Simulation summary

Task: estimate the r2SCAN+rVV10 result for the Cr$_{2}$TeO$_{6}$ (001) surface in #136 (9.1 Å slab).
Answer: magnetic moment 0.44 μ_B/atom

Q: What does DFT-r2SCAN give for the (11-20) surface of NiAgCu3 in R3m (7.8 Å film)?
A: The magnetic moment is 0.11 μ_B/atom.

Task: estimate the DFT-PBEsol result for the PuCoC$_{2}$ (010) surface in #38 (6.7 Å slab) (remark: doubtful).
Answer: magnetic moment 1.23 μ_B/atom

Task: estimate the DFT-HSE06 result for V$_{3}$S$_{4}$ in #12 (remark: not the ground state).
Answer: magnetic moment 0.30 μ_B/atom

Q: What does DFT-PBEsol give for Mn$_{2}$Pd$_{3}$Cu in #123 (remark: not the ground state)?
A: The magnetic moment is 1.47 μ_B/atom.

Task: estimate the DFT-PBEsol result for CoPd3Ni3 in Imm2.
Answer: magnetic moment 0.71 μ_B/atom

Q: What does DFT-PBEsol give for NbCrC$_{2}$ in #123?
A: The magnetic moment is 0.43 μ_B/atom.

Q: What does DFT-HSE06 give for TiAlBr$_{2}$Cl$_{4}$ in #2?
A: The magnetic moment is 0.12 μ_B/atom.

Task: estimate the DFT-PBEsol result for a (110) film of Fe3PtNi2 (about 7 Å thick (on the ordered crystal's own axes)).
Answer: magnetic moment 1.67 μ_B/atom

Q: What does DFT-r2SCAN give for the BaReF$_{6}$ (11-20) surface in #166 (11.2 Å slab)?
A: The magnetic moment is 0.38 μ_B/atom.

Q: What does DFT-r2SCAN give for the SrFe$_{2}$P$_{2}$ (101) surface in #139 (10.7 Å slab) (remark: doubtful)?
A: The magnetic moment is 0.31 μ_B/atom.

Q: What does DFT-PBEsol give for Eu$_{2}$Ir$_{3}$Pt in #166?
A: The magnetic moment is 2.15 μ_B/atom.

Task: estimate the DFT-r2SCAN result for a (010) thin film of CrPt$_{5}$ (t ≈ 12 Å, outermost Pt atoms replaced with Ir).
Answer: magnetic moment 0.32 μ_B/atom

Task: estimate the DFT (LDA) result for the Fe$_{2}$NiGa (100) surface in #139 (5.2 Å slab).
Answer: magnetic moment 1.32 μ_B/atom

Task: estimate the DFT-r2SCAN result for the HfVAu$_{4}$ (101) surface in #123 (9.6 Å slab).
Answer: magnetic moment 0.42 μ_B/atom

Q: What does DFT-PBEsol give for the (110) surface of Co3Pt5 in P4/mmm (9.5 Å film)?
A: The magnetic moment is 0.96 μ_B/atom.